{"formula": "rock salt-type ZnO:Sr (8.33% of cations)", "case": "cell and ions relaxed to zero stress, single Zn44Sr4O48 SQS cell", "xc": "HSE06 on r²SCAN+rVV10 geometries", "remark": "this method missed its lab check", "theoretical band gap (counting any defect levels) [eV]": 2.88}
{"formula": "polar Pca2₁ phase of Hf0.5Zr0.5O2 with 3.12 cat.% Si", "case": "cell and ions relaxed to zero stress, single Zr16Hf15SiO64 SQS cell", "xc": "hybrid DFT (HSE06)", "remark": "not checked against measurements", "theoretical band gap (counting any defect levels) [eV]": 5.61}
{"formula": "a 5-layer stack of WS2 in AbA BcB CbC BcB CaC stacking", "case": "sites lettered from the bottom, anions in capitals", "xc": "optB86b-vdW", "remark": "not checked against measurements", "theoretical band gap [eV]": 1.10}
{"formula": "polar Pca2₁ phase of ZrO2 with 12.5 cat.% Ce", "case": "cell and ions relaxed to zero stress, single Zr28Ce4O64 SQS cell", "xc": "HSE06 on r²SCAN+rVV10 geometries", "remark": "not checked against measurements", "theoretical band gap (counting any defect levels) [eV]": 3.87}